Computed values

1. IrMoV2 in Fm-3m, cubic: optB86b-vdW softest optical mode frequency at q = 0 (negative if unstable) 139.3 1/cm
2. PtNiMo2Ti8 in I4/mmm, tetragonal: PBEsol softest optical mode frequency at q = 0 (negative if unstable) 49.10 1/cm
3. Mn2NbTa in P4/mmm, tetragonal, using the HfNbMn2 cell parameters: PET-OMat-S (machine-learned potential) softest optical mode frequency at q = 0 (negative if unstable) 99.81 1/cm
4. PbSn3Rh2 in Fmm2, orthorhombic, 6 GPa: PBEsol softest optical mode frequency at q = 0 (negative if unstable) 89.66 1/cm
5. SiC2N4 in Pn-3m, cubic, 1 GPa: PBEsol softest optical mode frequency at q = 0 (negative if unstable) -80.20 1/cm, ⟨ε∞⟩ 2.614, orientationally averaged refractive index in the long-wavelength limit 1.617, birefringence (ne − no) 0.000
6. In3B2P3As2 in Imm2: PBEsol softest optical mode frequency at q = 0 (negative if unstable) 37.73 1/cm
7. hexagonal barium dibromide, uniaxially strained by -3% along [1-100]: PBEsol softest optical mode frequency at q = 0 (negative if unstable) 38.22 1/cm, ⟨ε∞⟩ 3.909, orientationally averaged refractive index in the long-wavelength limit 1.977 [experiment: unstrained BaBr2 (Pnma): refractive index = 1.75 (at 589 nm, 298 K)]
8. SnLi2MgSSe3 in Cm, monoclinic: r²SCAN softest optical mode frequency at q = 0 (negative if unstable) 74.22 1/cm